{"formula": "Ba2GaAl", "sg": "R3m", "case": "neutral Ga vacancy, 28-atom cell, from the pure elements", "xc": "BEEF-vdW", "remark": "doubtful: it includes the strain energy of another functional's geometry", "formation energy [eV]": 2.09}
{"formula": "Na2AgSbCl6", "sg": "R3", "case": "neutral Na vacancy (site 1 of 2), 40-atom cell, from the pure elements", "xc": "DFT-HSE06", "remark": "doubtful: it includes the strain energy of another functional's geometry", "formation energy [eV]": 4.12}